Simulation summary

r²SCAN+rVV10 gives Ba<sub>2</sub>AuO<sub>3</sub> [Immm, orthorhombic] a net spin moment of 0.00 μB/atom. DFT-HSE06 gives Tl<sub>2</sub>ReTc<sub>3</sub>O<sub>16</sub> [P-1, triclinic] a calculated band gap of 2.84 eV. DFT-r2SCAN predicts that Y<sub>5</sub>Ag<sub>2</sub> [C2/c, monoclinic] has a ΔE<sub>f</sub> of -0.15 eV/atom. DFT-r2SCAN gives ThCo<sub>2</sub>Sn [Fm-3m, cubic] (elements: metals) a minimum site-exchange energy of two unlike atoms of 2.52 eV. r²SCAN+rVV10 gives the (010) surface of CuInZrSe<sub>2</sub>S [Cmcm, orthorhombic] a specific surface energy of 0.33 J/m². DFT-r2SCAN gives Sc<sub>5</sub>Zr<sub>7</sub>Ni<sub>8</sub>Cu<sub>4</sub>Sn<sub>12</sub> [Pm, monoclinic] an elastic shear modulus of 69 GPa and an E-modulus of 173 GPa. DFT-r2SCAN gives BaLaIrH<sub>6</sub>Te [P2/m, monoclinic] a net spin moment of 0.00 μB/atom. DFT-HSE06 gives ZnIn<sub>2</sub>SnSb<sub>4</sub> [I-42m, tetragonal] a calculated E<sub>g</sub> (direct) of 0.41 eV.